We ran MACE-MPA-0 (machine-learned potential) on ordered ZrRuAs<sub>0.5</sub>P<sub>0.5</sub> [P-6] and found that its V/N is 16 A^3/atom.

When CrCTe [Pmn21] (+2% biaxial strain in the (010) plane, other dimensions held) is calculated with GGA-PBE, the magnetization M is 0.7 μB per atom.

When β-cristobalite SiO<sub>2</sub> [Fd-3m] (+2.4% uniaxial strain along [111], other dimensions held) is calculated with GGA-PBE, the ΔE vs. the undeformed cell is 7.221 meV/atom and the σ<sub>uniaxial</sub> (tensile > 0) is 5.902 GPa.

When a two-dimensional crystal of Hf<sub>3</sub>Se<sub>5</sub>Te is calculated with PW91, the EA is 5.0 eV.

When BeLi<sub>2</sub>SiO<sub>4</sub> [C222<sub>1</sub>] (-1.5% biaxial strain in the (001) plane, other dimensions held) is calculated with GGA-PBEsol, the calculated band gap is 5.9 eV.

When a two-dimensional crystal of ordered Hf<sub>0.5</sub>Zr<sub>0.5</sub>S<sub>2</sub> (+2.4% uniaxial strain along a shortest lattice vector) is calculated with r²SCAN, the EA is 5.2 eV.

We ran GGA-PBE on A15 Cr<sub>3</sub>Ge (-1% uniaxial strain along [110]) and found that its V/N is 12 A^3/atom.

When PdFe<sub>2</sub>Ru [P4/mmm] (-0.8% uniaxial strain along [100]) is calculated with GGA-PBEsol (remark: doubtful), the unit-cell parameter c is 5.727 Å, the ρ is 10.25 g/cm³, the mean nearest-neighbour (NN) spacing is 2.549 Å, the minimum first-shell distance around Pd is 2.590 Å, the longest Pd bond length in the first coordination shell is 3.024 Å and the mean ε<sub>trans</sub> is 0.364 %.